First-principles data

| compound | symmetry | system | theory | result |
|---|---|---|---|---|
| Nb$_{2}$TaS$_{6}$H$_{3}$ | #8 | lattice parameters set to TaNb$_{2}$Se$_{6}$H$_{3}$ values | DSH | calculated energy band gap 2.50 eV |
| Sn$_{2}$NiRuNb$_{2}$ | #122 | - | TPSSh | calculated E$_{g}$^dir 0.904 eV |